crystal; symmetry; system; theory; remark; result
Ti6NbMoGe4; C2/m; -; r2SCAN meta-GGA; without LO-TO splitting; top optical phonon 318 cm⁻¹
KAlSbH; R3m; +2% biaxial strain in the (0001) plane; M06-2X; -; theoretical smallest direct gap 4.306 eV